According to r2SCAN+rVV10 shifted to the HSE06 gap, KAmGeS4 (P21) has a refractive index in the long-wavelength limit of 2.21, an optical dielectric constant of 4.89, a n(589 nm) of 2.49, a zero-frequency electronic birefringence Δn(0) of 0.150, a birefringence Δn at 589 nm of 0.359 and an E_onset (direct absorption, α = 1/μm) of 2.08 eV.

According to r²SCAN, FeTi6S12 (C2/m) has a N(E_F) of 0.27 per eV per atom.